Simulation summary

crystal	space group	case	functional	remark	result
LiCaTl2	F-43m	-	DFT-LDA	-	DOS within ~0.2 eV of E_F 0.575 states/eV per atom; average Fermi velocity 5.953 10⁵ m/s
MoTaS2Se2	No. 187	[11-20]–[1-100] shear strain: +1.5%	DFT-LDA	-	DOS within ~0.2 eV of E_F 0.443 states/eV per atom
ordered PbSi0.5Ge1.5	No. 8	+3.6% uniaxial deformation along [001]	RPBE	-	DOS within ~0.2 eV of E_F 0.111 states/eV per atom
Ta3Al5	No. 47	-	LAK	-	DOS within ~0.2 eV of E_F 0.429 states/eV per atom
Mo3SiC4	No. 215	-	GGA-PBEsol	-	DOS within ~0.2 eV of E_F 0.663 states/eV per atom
Li2AgSn	No. 216	-	PW91	-	DOS within ~0.2 eV of E_F 0.274 states/eV per atom; average Fermi velocity 9.853 10⁵ m/s
ordered Hg3P0.5Sb0.5	No. 187	-	DFT-LDA	-	DOS within ~0.2 eV of E_F 0.475 states/eV per atom
NbMoN2	No. 194	lattice parameters set to WMoN2 values	GGA-PBEsol	-	DOS within ~0.2 eV of E_F 0.309 states/eV per atom
TiMoSi2	Pmn21	-	vdW-DF2	-	DOS within ~0.2 eV of E_F 0.497 states/eV per atom
cubic Laves phase LaAl2	No. 227	-	r2SCAN+SOC	-	DOS within ~0.2 eV of E_F 0.582 states/eV per atom
LaIrSi3	No. 107	under biaxial strain of -2.25% in the (110) plane	LDA (VWN)	-	DOS within ~0.2 eV of E_F 0.330 states/eV per atom
TiCrCSi	R3m	-4.5% uniaxial strain along [0001], other dimensions held	rSCAN	-	DOS within ~0.2 eV of E_F 0.783 states/eV per atom; average Fermi velocity 2.369 10⁵ m/s
CdMnO2	No. 166	under biaxial strain of +1.2% in the (0001) plane	r2SCAN meta-GGA	doubtful	DOS within ~0.2 eV of E_F 0.065 states/eV per atom; spin polarization near E_F 87.72 %
Hf2Ti2MoN5	No. 160	-	TPSS	-	DOS within ~0.2 eV of E_F 0.437 states/eV per atom
TaSe2	-	2D form	GGA-PBEsol	-	DOS within ~0.2 eV of E_F 0.602 states/eV per atom
L12 Pt3Zn	Pm-3m	+3% uniaxial strain along [001]	r2SCAN meta-GGA	-	DOS within ~0.2 eV of E_F 0.904 states/eV per atom; strain-induced change in total energy 5.582 meV/atom; tension-positive uniaxial stress 4.277 GPa
CrGeTe2	No. 58	under biaxial strain of +1.6% in the (001) plane	GGA-PBE	-	DOS within ~0.2 eV of E_F 0.260 states/eV per atom; spin polarization near E_F 97.56 %; largest on-site spin moment 3.451 μB; strain-induced change in total energy 2.679 meV/atom; mean in-plane stress σ_∥ (positive = tensile) 1.169 GPa
fcc Ca	Fm-3m	-3% uniaxial strain along [001], other dimensions held	r2SCAN meta-GGA	-	DOS within ~0.2 eV of E_F 1.187 states/eV per atom; strain-induced change in total energy 2.691 meV/atom; tension-positive uniaxial stress -0.671 GPa
SrAuSi3	No. 107	under biaxial strain of +2.25% in the (001) plane	PBE+SOC	-	DOS within ~0.2 eV of E_F 0.292 states/eV per atom
cubic perovskite BaNbO3	No. 221	under biaxial strain of -1% in the (001) plane	GGA-PBEsol	-	DOS within ~0.2 eV of E_F 0.238 states/eV per atom; strain-induced change in total energy 3.545 meV/atom; mean in-plane stress σ_∥ (positive = tensile) -4.151 GPa
TaNbC2	P-6m2	on the lattice of TaNbN2	GGA-PBE	-	DOS within ~0.2 eV of E_F 0.718 states/eV per atom; average Fermi velocity 3.967 10⁵ m/s
TlInBi2	No. 123	-	GGA-PBEsol	doubtful: the k-mesh, or the interpolation on it, may be too coarse	DOS within ~0.2 eV of E_F 0.501 states/eV per atom; average Fermi velocity 6.503 10⁵ m/s
Cd2SeTe	R-3m	-	GGA-PBEsol	-	DOS within ~0.2 eV of E_F 0.333 states/eV per atom; average Fermi velocity 4.742 10⁵ m/s
Pb2Ti2P3Cl3	No. 187	pressurized to 1 GPa	GGA-PBE	-	DOS within ~0.2 eV of E_F 0.383 states/eV per atom
WCrSi4	No. 65	under biaxial strain of -1.6% in the (001) plane	DFT-LDA	-	DOS within ~0.2 eV of E_F 0.108 states/eV per atom; mean in-plane stress σ_∥ (positive = tensile) -10.04 GPa
FePtNi2	No. 47	-	WC	-	DOS within ~0.2 eV of E_F 1.067 states/eV per atom; average Fermi velocity 2.650 10⁵ m/s; spin polarization near E_F -53.47 %; largest on-site spin moment 2.849 μB
PtNi3GeSi3	No. 6	-1.5% uniaxial deformation along [100]	DFT-LDA	-	DOS within ~0.2 eV of E_F 0.300 states/eV per atom; tension-positive uniaxial stress -3.037 GPa
Co2NiSi6	Immm	at 5 GPa	GGA-PBE	-	DOS within ~0.2 eV of E_F 0.212 states/eV per atom
MgSiAs2	R-3m	+3% biaxial strain in the (0001) plane	GGA-PBE	-	DOS within ~0.2 eV of E_F 0.533 states/eV per atom; average Fermi velocity 5.500 10⁵ m/s; mean in-plane stress σ_∥ (positive = tensile) 3.612 GPa
NaCl-type InAs	-	under biaxial strain of +0.8% in the (111) plane	SCAN	-	DOS within ~0.2 eV of E_F 0.537 states/eV per atom; average Fermi velocity 8.491 10⁵ m/s; strain-induced change in total energy 0.975 meV/atom; mean in-plane stress σ_∥ (positive = tensile) 0.864 GPa
FePt2Ni5	P4/mmm	-	DFT-LDA	-	DOS within ~0.2 eV of E_F 1.308 states/eV per atom; spin polarization near E_F -54.27 %; largest on-site spin moment 2.851 μB
Hf4AlSiC2	No. 6	pressurized to 20 GPa	GGA-PBEsol	-	DOS within ~0.2 eV of E_F 0.256 states/eV per atom